When a surface Hf atom (bonded to 4 O and 2 F, and to N of the adsorbate; 0.9 Å below the adsorbate-free surface's top heavy atom) beside intact adsorbed SiMe2(NMe2)2 on fluorinated monoclinic HfO2(001), with 7.6 bridging F per nm² (coverage 0.95 per nm²) is calculated with HSE06 ΔSCF on r2SCAN+rVV10 geometries (remark: its lab check passed, but had no case like this; one of several forms of this termination; the surface is metastable, as it has a lower form; less sure for a transition metal in a compound), the ΔBE(Hf 4f7/2) vs. the substrate peak is 0.12 eV.